Calculated properties

Calculations on ordered CuGa₀.₅Al₀.₅Se₂ (space group No. 82) with DFT-LDA yield a formation energy of -0.54 eV per atom.

With r2SCAN+SOC, we obtain for ordered Mg₀.₂Zn₀.₈Se₀.₄Te₀.₆ (space group No. 160) (remark: doubtful: it includes the strain energy of another functional's geometry) a formation energy of -0.77 eV per atom.

With vdW-DF-cx, we obtain for Mg₂ZnCd₃Se₄Te₂ (space group No. 1) (remark: doubtful: it includes the strain energy of another functional's geometry) a formation energy of -0.70 eV per atom.

Calculations on BaBe₂P₂ (space group No. 139) with MACE-MPA-0 (machine-learned potential) yield a formation energy of -0.70 eV per atom.

With HSE, we obtain for Zr8AlIn (space group P4/m) a formation energy of -0.18 eV per atom.

With optB88-vdW, we obtain for SrPdAs (space group No. 194) a formation energy of -1.00 eV per atom.

Calculations on RbBiO₂ (space group No. 15) with r²SCAN yield a formation energy of -1.47 eV per atom.

Calculations on MoSi2-type TaNi₂ with RPA@r2SCAN yield a formation energy of -0.29 eV per atom.

With WC, we obtain for HfVZn (space group P4/nmm) (remark: doubtful: it includes the strain energy of another functional's geometry) a formation energy of -0.02 eV per atom.

Calculations on ordered Mg₀.₄Cd₀.₂Zn₀.₄Se (space group No. 160) with PET-OMat-S (machine-learned potential) yield a formation energy of -0.89 eV per atom.

Calculations on RbGaBr3 (space group C2/m) with DFT-LDA (remark: doubtful: it includes the strain energy of another functional's geometry) yield a formation energy of -1.44 eV per atom.

With TPSS, we obtain for BaCa₃Pd (space group No. 221) a formation energy of -0.25 eV per atom.

Calculations on ordered ZrS₁.₅Se₀.₅ (space group No. 12) with r2SCAN+D3(BJ) yield a formation energy of -1.80 eV per atom.

Calculations on Ba₂Sr₂Bi₂O (space group No. 139) with MACE-MPA-0 (machine-learned potential) yield a formation energy of -1.40 eV per atom.

Calculations on NbWSSe₃ (space group No. 156) with BEEF-vdW yield a formation energy of -0.73 eV per atom.

Calculations on Zr3AlC (space group Pm-3m) with OFR2 yield a formation energy of -0.61 eV per atom.